Calculated properties

formula, symmetry, method, remark, result, expt.
orthorhombic Mg3VO4, Cmmm, r2SCAN+U, -, largest atomic moment 2.20 μB; magnetisation 0.00 T; lead of parallel spins over the best other order -139 meV per magnetic atom, -
tetragonal FeCoNi2, P4/mmm, r²SCAN, -, largest atomic moment 3.04 μB; magnetisation 1.60 T; size of the spin polarisation at Fermi level 54 %; lead of parallel spins over the best other order 127 meV per magnetic atom, -
trigonal Sr2Cu3Fe3O8, P-3, r²SCAN, the magnetic order is undecided, largest atomic moment 3.77 μB; magnetisation 0.22 T; lead of parallel spins over the best other order -328 meV per magnetic atom, -
monoclinic Fe3O4Br, Cc, GGA-PBE, -, largest atomic moment 3.03 μB; magnetisation 0.00 T, -
monoclinic BFO, Cm, r2SCAN+U, -, largest atomic moment 3.84 μB; magnetisation 0.00 T; lead of parallel spins over the best other order -49 meV per magnetic atom, "BiFeO3 (R3c): ordered moment 3.75 μB (for Fe), saturation magnetisation 0.01488 T (film, 298 K, weak ferromagnetism, maximum field 2387 kA/m)"
La2CuMnO6, P21/c, r²SCAN, -, largest atomic moment 2.53 μB; magnetisation 0.40 T; size of the spin polarisation at Fermi level 100 %; lead of parallel spins over the best other order 0.0 meV per magnetic atom, -
orthorhombic ordered SrMnSb0.5As1.5, Imm2, r2SCAN+rVV10, -, largest atomic moment 3.92 μB; magnetisation 0.00 T; lead of parallel spins over the best other order -451 meV per magnetic atom, -
MnRhRuO6, P42nm, r²SCAN, -, largest atomic moment 2.42 μB; magnetisation 0.26 T; size of the spin polarisation at Fermi level 70 %; lead of parallel spins over the best other order 29 meV per magnetic atom, -
monoclinic ZnCrF5, C2/c, r2SCAN+U, the magnetic order is undecided, largest atomic moment 2.40 μB; magnetisation 0.41 T; lead of parallel spins over the best other order 0.0 meV per magnetic atom, -
Cr3ZrS6, C2/m, r²SCAN, -, largest atomic moment 3.38 μB; lead of parallel spins over the best other order -18 meV per magnetic atom, -
tetragonal EuRh4SbAs2, P4/mmm, r²SCAN, -, largest atomic moment 6.81 μB; magnetisation 0.00 T; size of the spin polarisation at Fermi level 0.0 %; lead of parallel spins over the best other order -1 meV per magnetic atom, -
trigonal Co3PtN, P3m1, r²SCAN, the magnetic order is undecided, largest atomic moment 2.13 μB; magnetisation 0.00 T; size of the spin polarisation at Fermi level 0.0 %; lead of parallel spins over the best other order -1 meV per magnetic atom, -